RbCoInF6 (C2/c) | r²SCAN+U shifted to the HSE06 gap | direct-transition absorption onset at α = 1 × 10⁴ cm⁻¹: 5.25 eV | calculated energy difference ΔE (absorption onset minus band gap): 1.63 eV | direct-transition absorption onset at α = 10 × 10⁴ cm⁻¹: 7.00 eV | direct contribution to the absorption coefficient at 589 nm: 0.00 per μm | maximum theoretical PV efficiency for a 0.5-micrometer-thick absorber (direct absorption only): 0.0 %
F8FeLi5 (Cmmm) | r²SCAN+U shifted to the HSE06 gap | direct-transition absorption onset at α = 1 × 10⁴ cm⁻¹: 6.15 eV | calculated energy difference ΔE (absorption onset minus band gap): 1.00 eV | direct-transition absorption onset at α = 10 × 10⁴ cm⁻¹: 6.22 eV | direct contribution to the absorption coefficient at 589 nm: 0.00 per μm | maximum theoretical PV efficiency for a 0.5-micrometer-thick absorber (direct absorption only): 0.0 %
melilite-type Ca2Ge2O7Zn | r²SCAN shifted to the HSE06 gap | direct-transition absorption onset at α = 1 × 10⁴ cm⁻¹: 4.94 eV | calculated energy difference ΔE (absorption onset minus band gap): 0.03 eV | direct-transition absorption onset at α = 10 × 10⁴ cm⁻¹: 5.96 eV | direct contribution to the absorption coefficient at 589 nm: 0.00 per μm | maximum theoretical PV efficiency for a 0.5-micrometer-thick absorber (direct absorption only): 0.0 %
Cl3RbZn (Cmc21) | r²SCAN+rVV10 shifted to the HSE06 gap | direct-transition absorption onset at α = 1 × 10⁴ cm⁻¹: 5.90 eV | calculated energy difference ΔE (absorption onset minus band gap): 0.05 eV | direct-transition absorption onset at α = 10 × 10⁴ cm⁻¹: 6.49 eV | direct contribution to the absorption coefficient at 589 nm: 0.00 per μm | maximum theoretical PV efficiency for a 0.5-micrometer-thick absorber (direct absorption only): 0.0 %
C12H13NO4S (P-1) | r²SCAN+rVV10 shifted to the HSE06 gap | direct-transition absorption onset at α = 1 × 10⁴ cm⁻¹: 4.39 eV | calculated energy difference ΔE (absorption onset minus band gap): 0.12 eV | direct-transition absorption onset at α = 10 × 10⁴ cm⁻¹: 4.41 eV | direct contribution to the absorption coefficient at 589 nm: 0.00 per μm | maximum theoretical PV efficiency for a 0.5-micrometer-thick absorber (direct absorption only): 0.0 %
GaH3Rb (Imm2) | r²SCAN shifted to the HSE06 gap | direct-transition absorption onset at α = 1 × 10⁴ cm⁻¹: 4.36 eV | calculated energy difference ΔE (absorption onset minus band gap): 0.32 eV | direct-transition absorption onset at α = 10 × 10⁴ cm⁻¹: 4.42 eV | direct contribution to the absorption coefficient at 589 nm: 0.00 per μm | maximum theoretical PV efficiency for a 0.5-micrometer-thick absorber (direct absorption only): 0.0 %
C3H5BrCuN3S (P21/c) | r²SCAN+rVV10 shifted to the HSE06 gap | direct-transition absorption onset at α = 1 × 10⁴ cm⁻¹: 3.68 eV | calculated energy difference ΔE (absorption onset minus band gap): 0.05 eV | direct-transition absorption onset at α = 10 × 10⁴ cm⁻¹: 3.80 eV | direct contribution to the absorption coefficient at 589 nm: 0.00 per μm | maximum theoretical PV efficiency for a 0.5-micrometer-thick absorber (direct absorption only): 0.6 %
Ba3Sr4O7 (Immm) | r²SCAN shifted to the HSE06 gap | direct-transition absorption onset at α = 1 × 10⁴ cm⁻¹: 4.17 eV | calculated energy difference ΔE (absorption onset minus band gap): 0.31 eV | direct-transition absorption onset at α = 10 × 10⁴ cm⁻¹: 5.01 eV | direct contribution to the absorption coefficient at 589 nm: 0.00 per μm | maximum theoretical PV efficiency for a 0.5-micrometer-thick absorber (direct absorption only): 0.0 %
AgGeNbO5 (C2/c) | r²SCAN shifted to the HSE06 gap | direct-transition absorption onset at α = 1 × 10⁴ cm⁻¹: 3.67 eV | calculated energy difference ΔE (absorption onset minus band gap): 0.39 eV | direct-transition absorption onset at α = 10 × 10⁴ cm⁻¹: 4.01 eV | direct contribution to the absorption coefficient at 589 nm: 0.00 per μm | maximum theoretical PV efficiency for a 0.5-micrometer-thick absorber (direct absorption only): 0.9 %
CuC10N2H6I4Cl2 (P-1) | r²SCAN+rVV10 shifted to the HSE06 gap | direct-transition absorption onset at α = 1 × 10⁴ cm⁻¹: 3.04 eV | calculated energy difference ΔE (absorption onset minus band gap): 0.34 eV | direct-transition absorption onset at α = 10 × 10⁴ cm⁻¹: 4.48 eV | direct contribution to the absorption coefficient at 589 nm: 0.00 per μm | maximum theoretical PV efficiency for a 0.5-micrometer-thick absorber (direct absorption only): 3.6 %
FeNd3O6 (Cmc21) | r²SCAN+U shifted to the HSE06 gap (remark: 4f levels left out) | direct-transition absorption onset at α = 1 × 10⁴ cm⁻¹: 4.80 eV | calculated energy difference ΔE (absorption onset minus band gap): 0.53 eV | direct-transition absorption onset at α = 10 × 10⁴ cm⁻¹: 4.96 eV | direct contribution to the absorption coefficient at 589 nm: 0.00 per μm | maximum theoretical PV efficiency for a 0.5-micrometer-thick absorber (direct absorption only): 0.0 %
B6Ba7MnO18 (R-3) | r²SCAN+U shifted to the HSE06 gap | direct-transition absorption onset at α = 1 × 10⁴ cm⁻¹: 3.02 eV | calculated energy difference ΔE (absorption onset minus band gap): 0.00 eV | direct-transition absorption onset at α = 10 × 10⁴ cm⁻¹: 3.03 eV | direct contribution to the absorption coefficient at 589 nm: 0.00 per μm | maximum theoretical PV efficiency for a 0.5-micrometer-thick absorber (direct absorption only): 4.2 %
K3SiTe3 (C2/m) | r²SCAN+rVV10 shifted to the HSE06 gap | direct-transition absorption onset at α = 1 × 10⁴ cm⁻¹: 2.92 eV | calculated energy difference ΔE (absorption onset minus band gap): 0.29 eV | direct-transition absorption onset at α = 10 × 10⁴ cm⁻¹: 3.22 eV | direct contribution to the absorption coefficient at 589 nm: 0.00 per μm | maximum theoretical PV efficiency for a 0.5-micrometer-thick absorber (direct absorption only): 4.9 %
Cl6InPbSc (P312) | r²SCAN shifted to the HSE06 gap+SOC | direct-transition absorption onset at α = 1 × 10⁴ cm⁻¹: 3.82 eV | calculated energy difference ΔE (absorption onset minus band gap): 0.11 eV | direct-transition absorption onset at α = 10 × 10⁴ cm⁻¹: 3.93 eV | direct contribution to the absorption coefficient at 589 nm: 0.00 per μm | maximum theoretical PV efficiency for a 0.5-micrometer-thick absorber (direct absorption only): 0.2 %
AcRb2S4Sc (P2/m) | r²SCAN+rVV10 shifted to the HSE06 gap | direct-transition absorption onset at α = 1 × 10⁴ cm⁻¹: 3.24 eV | calculated energy difference ΔE (absorption onset minus band gap): 0.22 eV | direct-transition absorption onset at α = 10 × 10⁴ cm⁻¹: 3.60 eV | direct contribution to the absorption coefficient at 589 nm: 0.00 per μm | maximum theoretical PV efficiency for a 0.5-micrometer-thick absorber (direct absorption only): 2.6 %
Pb3AlF9·H2O (P-1) | r²SCAN shifted to the HSE06 gap | direct-transition absorption onset at α = 1 × 10⁴ cm⁻¹: 6.37 eV | calculated energy difference ΔE (absorption onset minus band gap): 0.15 eV | direct-transition absorption onset at α = 10 × 10⁴ cm⁻¹: 6.73 eV | direct contribution to the absorption coefficient at 589 nm: 0.00 per μm | maximum theoretical PV efficiency for a 0.5-micrometer-thick absorber (direct absorption only): 0.0 %
Cl8Hg3Zn (R-3m) | r²SCAN+rVV10 shifted to the HSE06 gap | direct-transition absorption onset at α = 1 × 10⁴ cm⁻¹: 4.01 eV | calculated energy difference ΔE (absorption onset minus band gap): 0.61 eV | direct-transition absorption onset at α = 10 × 10⁴ cm⁻¹: 4.56 eV | direct contribution to the absorption coefficient at 589 nm: 0.00 per μm | maximum theoretical PV efficiency for a 0.5-micrometer-thick absorber (direct absorption only): 0.2 %
CrMgO6Si2 (Pbca) | r²SCAN+U shifted to the HSE06 gap | direct-transition absorption onset at α = 1 × 10⁴ cm⁻¹: 3.85 eV | calculated energy difference ΔE (absorption onset minus band gap): 0.01 eV | direct-transition absorption onset at α = 10 × 10⁴ cm⁻¹: 7.25 eV | direct contribution to the absorption coefficient at 589 nm: 0.00 per μm | maximum theoretical PV efficiency for a 0.5-micrometer-thick absorber (direct absorption only): 0.1 %
Cl5FRb6 (C2/m) | r²SCAN+rVV10 shifted to the HSE06 gap | direct-transition absorption onset at α = 1 × 10⁴ cm⁻¹: 6.34 eV | calculated energy difference ΔE (absorption onset minus band gap): 0.02 eV | direct-transition absorption onset at α = 10 × 10⁴ cm⁻¹: 7.27 eV | direct contribution to the absorption coefficient at 589 nm: 0.00 per μm | maximum theoretical PV efficiency for a 0.5-micrometer-thick absorber (direct absorption only): 0.0 %
Ba2(OH)2BrCl (P3m1) | r²SCAN shifted to the HSE06 gap | direct-transition absorption onset at α = 1 × 10⁴ cm⁻¹: 5.92 eV | calculated energy difference ΔE (absorption onset minus band gap): 0.04 eV | direct-transition absorption onset at α = 10 × 10⁴ cm⁻¹: 6.67 eV | direct contribution to the absorption coefficient at 589 nm: 0.00 per μm | maximum theoretical PV efficiency for a 0.5-micrometer-thick absorber (direct absorption only): 0.0 %
SmBO3 (P-1) | r²SCAN shifted to the HSE06 gap (remark: 4f levels left out) | direct-transition absorption onset at α = 1 × 10⁴ cm⁻¹: 7.16 eV | calculated energy difference ΔE (absorption onset minus band gap): 0.19 eV | direct-transition absorption onset at α = 10 × 10⁴ cm⁻¹: 7.62 eV | direct contribution to the absorption coefficient at 589 nm: 0.00 per μm | maximum theoretical PV efficiency for a 0.5-micrometer-thick absorber (direct absorption only): 0.0 %
LuO9Ta3 (P21/m) | r²SCAN shifted to the HSE06 gap | direct-transition absorption onset at α = 1 × 10⁴ cm⁻¹: 5.12 eV | calculated energy difference ΔE (absorption onset minus band gap): 0.15 eV | direct-transition absorption onset at α = 10 × 10⁴ cm⁻¹: 5.29 eV | direct contribution to the absorption coefficient at 589 nm: 0.00 per μm | maximum theoretical PV efficiency for a 0.5-micrometer-thick absorber (direct absorption only): 0.0 %
F4FrI (I4/mcm) | r²SCAN shifted to the HSE06 gap | direct-transition absorption onset at α = 1 × 10⁴ cm⁻¹: 5.04 eV | calculated energy difference ΔE (absorption onset minus band gap): 0.44 eV | direct-transition absorption onset at α = 10 × 10⁴ cm⁻¹: 6.55 eV | direct contribution to the absorption coefficient at 589 nm: 0.00 per μm | maximum theoretical PV efficiency for a 0.5-micrometer-thick absorber (direct absorption only): 0.0 %
GeO6RaTe (P-6c2) | r²SCAN shifted to the HSE06 gap | direct-transition absorption onset at α = 1 × 10⁴ cm⁻¹: 5.31 eV | calculated energy difference ΔE (absorption onset minus band gap): 0.63 eV | direct-transition absorption onset at α = 10 × 10⁴ cm⁻¹: 5.76 eV | direct contribution to the absorption coefficient at 589 nm: 0.00 per μm | maximum theoretical PV efficiency for a 0.5-micrometer-thick absorber (direct absorption only): 0.0 %
F19Li3Zr4 (P-1) | r²SCAN shifted to the HSE06 gap | direct-transition absorption onset at α = 1 × 10⁴ cm⁻¹: 8.47 eV | calculated energy difference ΔE (absorption onset minus band gap): 0.36 eV | direct-transition absorption onset at α = 10 × 10⁴ cm⁻¹: 8.92 eV | direct contribution to the absorption coefficient at 589 nm: 0.00 per μm | maximum theoretical PV efficiency for a 0.5-micrometer-thick absorber (direct absorption only): 0.0 %
BaF6GaRb (P-31c) | r²SCAN shifted to the HSE06 gap | direct-transition absorption onset at α = 1 × 10⁴ cm⁻¹: 8.49 eV | calculated energy difference ΔE (absorption onset minus band gap): 0.39 eV | direct-transition absorption onset at α = 10 × 10⁴ cm⁻¹: 9.18 eV | direct contribution to the absorption coefficient at 589 nm: 0.00 per μm | maximum theoretical PV efficiency for a 0.5-micrometer-thick absorber (direct absorption only): 0.0 %
PrSiBO5 (P31) | r²SCAN shifted to the HSE06 gap (remark: 4f levels left out) | direct-transition absorption onset at α = 1 × 10⁴ cm⁻¹: 7.46 eV | calculated energy difference ΔE (absorption onset minus band gap): 0.27 eV | direct-transition absorption onset at α = 10 × 10⁴ cm⁻¹: 7.85 eV | direct contribution to the absorption coefficient at 589 nm: 0.00 per μm | maximum theoretical PV efficiency for a 0.5-micrometer-thick absorber (direct absorption only): 0.0 %
ClO4Y3 (Cmcm) | r²SCAN shifted to the HSE06 gap | direct-transition absorption onset at α = 1 × 10⁴ cm⁻¹: 6.15 eV | calculated energy difference ΔE (absorption onset minus band gap): 0.45 eV | direct-transition absorption onset at α = 10 × 10⁴ cm⁻¹: 6.93 eV | direct contribution to the absorption coefficient at 589 nm: 0.00 per μm | maximum theoretical PV efficiency for a 0.5-micrometer-thick absorber (direct absorption only): 0.0 %
C10H16CdN6NiO2 (C2/c) | r²SCAN+rVV10 shifted to the HSE06 gap | direct-transition absorption onset at α = 1 × 10⁴ cm⁻¹: 5.23 eV | calculated energy difference ΔE (absorption onset minus band gap): 0.00 eV | direct-transition absorption onset at α = 10 × 10⁴ cm⁻¹: 5.26 eV | direct contribution to the absorption coefficient at 589 nm: 0.00 per μm | maximum theoretical PV efficiency for a 0.5-micrometer-thick absorber (direct absorption only): 0.0 %
Na3PaF7 (Cm) | r²SCAN shifted to the HSE06 gap | direct-transition absorption onset at α = 1 × 10⁴ cm⁻¹: 3.41 eV | calculated energy difference ΔE (absorption onset minus band gap): 0.44 eV | direct-transition absorption onset at α = 10 × 10⁴ cm⁻¹: 8.83 eV | direct contribution to the absorption coefficient at 589 nm: 0.00 per μm | maximum theoretical PV efficiency for a 0.5-micrometer-thick absorber (direct absorption only): 0.9 %
Ag5Cl2PS4 (Amm2) | r²SCAN shifted to the HSE06 gap | direct-transition absorption onset at α = 1 × 10⁴ cm⁻¹: 3.01 eV | calculated energy difference ΔE (absorption onset minus band gap): 0.43 eV | direct-transition absorption onset at α = 10 × 10⁴ cm⁻¹: 3.76 eV | direct contribution to the absorption coefficient at 589 nm: 0.00 per μm | maximum theoretical PV efficiency for a 0.5-micrometer-thick absorber (direct absorption only): 3.9 %
CO3Yb (Pmmn) | r²SCAN shifted to the HSE06 gap | direct-transition absorption onset at α = 1 × 10⁴ cm⁻¹: 3.35 eV | calculated energy difference ΔE (absorption onset minus band gap): 0.05 eV | direct-transition absorption onset at α = 10 × 10⁴ cm⁻¹: 3.49 eV | direct contribution to the absorption coefficient at 589 nm: 0.00 per μm | maximum theoretical PV efficiency for a 0.5-micrometer-thick absorber (direct absorption only): 2.0 %